First-principles data

formula	space group	system	functional	remark	formation energy [eV]
Rb2AgAuH6	I4/mmm	neutral vacant silver site, relative to the pure elements, supercell of 40 atoms	hybrid DFT (HSE06)	doubtful: it includes the strain energy of another functional's geometry	1.69
La3AlO	Pm-3m	neutral interstitial hydrogen atom, relative to the pure elements, supercell of 40 atoms	DFT (r2SCAN)	-	-0.24
Sn3Ge3STe5	P1	neutral sulfur self-interstitial, relative to the pure elements, supercell of 24 atoms	DFT (LDA)	doubtful: it includes the strain energy of another functional's geometry	0.43
Sr2PdCu3Sn4	P-4m2	neutral vacant copper site (4-fold site), relative to the pure elements, supercell of 30 atoms	r²SCAN+D3(BJ)-ATM	-	0.54
Zr3Nb4N7	Cm	neutral vacant zirconium site (site 3 of 3), relative to the pure elements, supercell of 42 atoms	r²SCAN+D3(BJ)-ATM	-	2.02
Zr3Au2Al	I4_1/amd	neutral zirconium on the aluminum site, relative to the pure elements, supercell of 48 atoms	r²SCAN+D3(BJ)-ATM	-	1.67
In2Al3As3Sb2	Imm2	neutral Sb-on-Al antisite (site 3 of 3), 50-atom cell, from the pure elements	AM05	doubtful: it includes the strain energy of another functional's geometry	1.93
SrCr2As2	I4/mmm	neutral vacant chromium site, relative to the pure elements, supercell of 25 atoms	DFT (r2SCAN)	not the ground state; doubtful: it includes the strain energy of another functional's geometry	0.04
BaAu2O2	I4_1/amd	neutral vacant barium site, relative to the pure elements, supercell of 30 atoms	DFT (r2SCAN)	-	6.46
LuScTa2O8	C2	neutral lutetium self-interstitial, relative to the pure elements, supercell of 24 atoms	DFT (r2SCAN)	-	3.54
ScV2Ga4	I4/mmm	neutral Ga-on-V antisite, 28-atom cell, from the pure elements	DFT (PBEsol)	-	1.11
IrCo3Si2	Pmc2_1	neutral vacant silicon site (10-fold site), relative to the pure elements, supercell of 24 atoms	hybrid DFT (HSE06)	doubtful: it includes the strain energy of another functional's geometry	1.40